First-principles data

PtInSi (P4/nmm), -0.75% uniaxial strain along [110] by vdW-DF2 -> density of states within about 0.2 eV of the Fermi level 0.328 states/eV per atom
ThZrTiO6 (Cm, #8), +1.6% uniaxial strain parallel to [100] by HSE06 -> longest distance from Th to its first shell of neighbours 2.372 Å, mean transverse strain -0.555 %
Zr2SnSe6 (P-31m) by BEEF-vdW -> volume 28.9 Å³ per atom
CuCl2, sheet, -1.2% uniaxial strain in its plane, at right angles to a shortest lattice vector by PBEsol (remark: doubtful: a missing or small moment may come from starting with too little spin, or none) -> density of states within about 0.2 eV of the Fermi level 1.071 states/eV per atom
MnCoPd2Ni2 (P2/m, #10), +1.5% strain along [010], no Poisson relaxation by HISS (remark: doubtful: it relaxed to a cell whose proportions differ from the given one's by over 8%) -> density of states within about 0.2 eV of the Fermi level 0.222 states/eV per atom, spin polarisation near the Fermi level -10.52 %, largest spin moment on one atom 4.304 μB, energy relative to the unstrained cell -38.12 meV/atom, uniaxial stress, positive in tension 5.353 GPa
C2H6Zn (P21/c) by r2SCAN+D3(BJ)-ATM+SOC -> mean electron mass 1.09 electron masses
α-Zn3P2 (P42/nmc), -1% biaxial strain in the (001) plane by GW (G0W0 from r2SCAN) -> calculated band gap 0.97 eV [expt.: unstrained Zn3P2 (P42/nmc): band gap 1.5 eV (300 K, direct)]
Ta2VSiC4 (P3m1, #156), keeping the Ta2NbSiC4 lattice by HSE06 -> density of states within about 0.2 eV of the Fermi level 0.381 states/eV per atom
RhPdO2 (R-3m), -2.4% uniaxial strain along [0001] by LAK -> density of states within about 0.2 eV of the Fermi level 0.140 states/eV per atom
Y4Hf3 (I4/mmm) by BEEF-vdW -> density of states within about 0.2 eV of the Fermi level 1.651 states/eV per atom
La3Zn2Hg4 (C2/m, #12) by PBEsol -> mean distance from the Hg site to its first shell of neighbours 3.097 Å
Ni3In2 (P-3m1) by r2SCAN -> density 8.701 g/cm³, mean distance to the nearest neighbour 2.502 Å, lattice constant a 4.102 Å, lattice constant c 5.313 Å, mean distance from the Ni site to its first shell of neighbours 2.542 Å
NaAuTe2 (C2/m, #12) by PET-OMat-S (machine-learned potential) -> volume 32.9 Å³ per atom
CuIn4AlTe8 (P-42m, #111) by r2SCAN -> energy of formation -0.45 eV per atom
GeSb2Te4 (GST124) (R3m, #160), +1.5% shear, axes [1-100] and [0001] by BEEF-vdW -> energy relative to the unstrained cell 0.177 meV/atom, shear stress 0.120 GPa
MgVF6 (C2/m), C2/m order with 56% unlike pairs by HSE06 -> largest spin moment on one atom 0.823 μB, energy relative to the C2/m order with 100% unlike pairs 80.65 meV/atom
YCu2Sn2 (P4/nmm, #129), (001) biaxial strain, ε = +1% by PBEsol -> energy relative to the unstrained cell 1.506 meV/atom, mean in-plane stress, positive in tension 1.158 GPa
PtS (platinum(II) sulfide) (P6_3mc, #186) by PET-OMat-S (machine-learned potential) -> energy of formation 0.00 eV per atom [expt.: PtS (P42/mmc): formation enthalpy -82.5 kJ/mol (298 K)]
GaB4P5 (R3m, #160) by r2SCAN -> volume 13.2 Å³ per atom
SnGaSiN3 (Cc, #9) by HSE06 -> onset of strong absorption (10 per μm) 3.066 eV, reflectance at 589 nm 22.02 %, refractive index at 589 nm 2.769, extinction coefficient at 589 nm 0.000, refractive index at 193 nm 2.331, extinction coefficient at 193 nm 1.529
Pb2ZrO2Se2 (I4/mmm, #139), +1% uniaxial strain parallel to [110] by HSE06 -> mean transverse strain -0.231 %
MoReTe4 (P-6m2, #187) by r2SCAN+rVV10 -> volume 26.1 Å³ per atom
Ca3V2O8 (C2/m) by HSE06 -> lattice constant a 9.976 Å, lattice constant b 5.523 Å, lattice constant c 6.791 Å, density 3.402 g/cm³, mean distance to the nearest neighbour 1.834 Å, β of the conventional cell 114.0 ° [expt.: Ca3V2O8 (II, trigonal, R3c): density 3.177 g/cm³ (X-ray)]
In5AlP5Sb (P3m1, #156), +1% uniaxial strain parallel to [1-100] by PET-OMat-S (machine-learned potential) -> volume 27.0 Å³ per atom
Rh7Zn (Fm-3m, #225) by PBEsol -> volume 13.5 Å³ per atom
AgInSe2 (silver indium selenide) (R-3m, #166) by RPA@r2SCAN (remark: doubtful: it includes the strain energy of another functional's geometry) -> energy of formation -0.43 eV per atom [expt.: AgInSe2 (I-42d): formation enthalpy -241.8 kJ/mol]
NpCu4Al8 (I4/mmm, #139), (001) biaxial strain, ε = +4.5% by r2SCAN (remark: doubtful: the result may have an error that comes from the set-up or the analysis) -> largest spin moment on one atom 3.851 μB
Mn3Si2Te6 (manganese silicon telluride) (P-31c, #163), under 3 GPa pressure by PBEsol (remark: not the ground state) -> change in volume -10.59 %
Mg4RuCu3 (P4/mmm) by PBEsol -> lowest optical phonon at the zone centre (negative if imaginary) 47.36 cm⁻¹
C7H8S (P2_1, #4) by r2SCAN+D3(BJ) -> mean electron mass 1.37 electron masses
MnIr2Al (P4/mmm, #123) by HSE06 -> net moment 1.07 μB per atom
Sc4RuIr (I422, #97), under 4 GPa pressure by r2SCAN -> volume 19.3 Å³ per atom